Computed values

NbBa₂TlO₆ (R3̄m, no. 166)
functional: G0W0 from r2SCAN, with spin-orbit coupling where it matters, averaged at 300 K, over all directions
mean effective mass of conduction electrons from one-shot GW: 0.55 m_0

InSbS₃ (Pnma, no. 62), start: r²SCAN, carriers: electrons
functional: G0W0 from r2SCAN, with spin-orbit coupling where it matters, averaged at 300 K, over all directions
mean effective mass of conduction electrons from one-shot GW: 0.47 m_0

GaCd₂F₇ (Pnma, no. 62), start: r²SCAN, carriers: electrons
functional: G0W0 from r2SCAN, with spin-orbit coupling where it matters, averaged at 300 K, over all directions
mean effective mass of conduction electrons from one-shot GW: 0.43 m_0

Pd2HfSe2S4 (P-3m1), start: r²SCAN, carriers: electrons
functional: G0W0 from r2SCAN, with spin-orbit coupling where it matters, averaged at 300 K, over all directions
mean effective mass of conduction electrons from one-shot GW: 0.86 m_0

AlScCO (P3m1, no. 156), start: r²SCAN, carriers: electrons
functional: G0W0 from r2SCAN, with spin-orbit coupling where it matters, averaged at 300 K, over all directions
mean effective mass of conduction electrons from one-shot GW: 0.56 m_0

PdGeS (P2₁3, no. 198), start: r²SCAN, carriers: electrons
functional: G0W0 from r2SCAN, with spin-orbit coupling where it matters, averaged at 300 K, over all directions
mean effective mass of conduction electrons from one-shot GW: 1.66 m_0

3C-SiC (F4̄3m, no. 216), start: r²SCAN, carriers: electrons
functional: G0W0 from r2SCAN, with spin-orbit coupling where it matters, averaged at 300 K
mean effective mass of conduction electrons from one-shot GW: 0.29 m_0